DFT results

| formula | space group | case | method | remark | result |
|---|---|---|---|---|---|
| rhombohedral CoNi₂CuAl₄ | R-3m, rhombohedral | - | PBEsol | - | mean density of states in a window of roughly ±0.4 eV centred on E_F 0.383 states/eV per atom |
| Co2AlSiGe | Cm | - | mBEEF | doubtful: it includes the strain energy of another functional's geometry | energy relative to the composition-weighted average of Co₂AlSi₂ and Co₂AlGe₂ in their P-3m1 forms 14.29 meV atom⁻¹ |
| hexagonal Sr₅Al₅Sn | P-6m2, hexagonal | Hg dopant on an Al site (3-fold site), 1 in every 20 substituted | r2SCAN | - | unit-cell parameter a 5.840 angstrom; c 10.78 angstrom; mean dopant–neighbour distance over the 3 closest atoms 2.788 angstrom; volume change per atom 0.186 % |
| monoclinic Gd₂SCl₄ | C2/c, monoclinic | neutral Cl monovacancy (next to 2 Gd), calculated in a cell of 28 atoms | HISS | - | calculated widest band gap in the vicinity of the Fermi level 4.100 eV; calculated HOMO-LUMO energy gap ΔE_HL 0.560 eV; net μ_spin per cell 57 μB; largest atomic spin magnetic moment 7.146 μB |
| orthorhombic KAu₃Sn₃ | Pmmn, orthorhombic | (010) surface, film thickness 11.5 Å | r2SCAN | - | mean density of states in a window of roughly ±0.2 eV centred on E_F 0.358 states/eV per atom |
| monoclinic CrRu₂ | C2/m, monoclinic | (100) surface, film thickness 18.5 Å | HSE06 | doubtful: it includes the strain energy of another functional's geometry | surface energy γ 2.9 J m-2 |
| CaSn4Se6 | - | (100) film, about 9 Å thick (on the ordered crystal's own axes), with S for the outermost Se | rev-vdW-DF2 | - | mean density of states in a window of roughly ±0.2 eV centred on E_F 0.483 states/eV per atom |
| tetragonal SrMnSi | P4/nmm, tetragonal | - | r2SCAN | - | atomic volume 25 Å^3/atom |
| orthorhombic Ag₂Cu₃Al₈ | Cmmm, orthorhombic | neutral Ag-on-Cu antisite defect (14-fold site), 26-atom supercell, elemental reference states | r2SCAN | - | ΔE_f 0.8 eV |
| orthorhombic Zn₆Te₅Se | I222, orthorhombic | - | Stillinger-Weber (force field) | doubtful: it relaxed to a cell whose proportions differ from the given one's by over 8% | atomic volume 26 Å^3/atom |
| orthorhombic AuAgCu₂ | Pmmm, orthorhombic | (110) surface, film thickness 8.8 Å | PET-OMat-S (machine-learned potential) | - | surface energy γ 1.0 J m-2 |
| Pt5S2Se3Te5 | P3m1 | neutral Se-on-Pt antisite (site 2 of 5), 60-atom cell | rVV10 | - | mean density of states in a window of roughly ±0.4 eV centred on E_F 0.337 states/eV per atom |
| monoclinic VPdTe₄ | Cm, monoclinic | - | HSE06+D3(BJ) | - | calculated electronic band gap 0.0 eV |
| V2IrTe6 | C2/m | (010) surface, 4.0 Å film | PBEsol+DMFT | - | maximum long-time d-shell magnetic moment in the paramagnetic phase 1.034 μB; instantaneous d-shell moment (maximum over sites) 2.136 μB; ratio of the quasiparticle effective mass to the band mass 2.069 |
| Li2PtF6 | P42/mnm | neutral Pt vacancy, 36-atom cell | DD-PBE0 | - | net μ_spin per cell 4 μB; largest atomic spin magnetic moment 0.679 μB |
| orthorhombic AgC₄N₃ | Ima2, orthorhombic | - | r²SCAN+D4 | - | calculated lowest direct band-gap energy E_dir 3.750 eV |
| orthorhombic CaZn₂GaAl | Imm2, orthorhombic | (100) surface, film thickness 12.2 Å | HSE06 | doubtful | mean density of states in a window of roughly ±0.2 eV centred on E_F 0.344 states/eV per atom |
| monoclinic In₂AlF₆ | C2/m, monoclinic | (010) surface, film thickness 10.8 Å | r2SCAN | doubtful | vacuum work function 5.6 eV |
| Fr2Se | Fm-3m | (110) surface, 11.9 Å film | HSE06 | - | nearest-neighbor distance averaged over all atoms 3.625 angstrom; slab thickness between the outermost nuclei 9.244 angstrom; shortest interatomic distance d_min 3.581 angstrom |
| orthorhombic Cu₂MnGeS₄ | Pmn2₁, orthorhombic | neutral Cu-on-Ge antisite defect, calculated in a cell of 32 atoms | LDA | - | net μ_spin per cell 17 μB; largest atomic spin magnetic moment 3.859 μB |
| VPd2Zn | P4/mmm | neutral V vacancy, 32-atom cell | r2SCAN | - | mean density of states in a window of roughly ±0.4 eV centred on E_F 0.681 states/eV per atom |
| hexagonal Na₆CoSe₄ | P6₃mc, hexagonal | - | r²SCAN+rVV10 | - | largest atomic spin magnetic moment 2.410 μB |
| rhombohedral CsRb₂Ag₃P₂ | R-3m, rhombohedral | - | PBEsol | doubtful | mean high-frequency relative permittivity 7.422; directionally averaged long-wavelength refractive index 2.724 |
| hexagonal CaPtAs | P-6m2, hexagonal | - | PBEsol | - | mean density of states in a window of roughly ±0.2 eV centred on E_F 0.515 states/eV per atom |
| monoclinic La₂Ag₂O₅ | C2/m, monoclinic | (100) surface, film thickness 18.4 Å | HSE06 | doubtful: it includes the strain energy of another functional's geometry | surface energy γ 0.6 J m-2 |
| cubic BAs | F-43m | Pd substituting for B, 1 in 27 | r2SCAN | doubtful | substitutional energy 2.5 eV |
| trigonal Hf₂ZrNbS₈ | P3m1, trigonal | As dopant on a S site (site 1 of 8), 1 in every 24 substituted | r²SCAN+D3(BJ) | - | mean density of states in a window of roughly ±0.4 eV centred on E_F 0.284 states/eV per atom |
| V5Co | Cmmm | (010) surface, 18.3 Å film | MEAM (force field) | - | surface energy γ 2.6 J m-2 |
| tetragonal LaAu₂Ge₂ | P4/nmm, tetragonal | neutral Ge monovacancy (5-fold site), 30-atom supercell, elemental reference states | HSE06 | doubtful: it includes the strain energy of another functional's geometry | ΔE_f 1.8 eV |
| cubic ZrTaCo₄ | F-43m, cubic | neutral Co monovacancy, 24-atom supercell, elemental reference states | PBEsol | - | ΔE_f 2.5 eV |
| rock-salt BaO | Fm-3m | Si substituting for O, 12.5% Si | PBEsol | - | net μ_spin per cell 2 μB; largest atomic spin magnetic moment 1.019 μB |
| Z-phase NbCrN | - | (110) surface, film thickness 4.2 Å | PBEsol | - | vacuum work function 3.8 eV |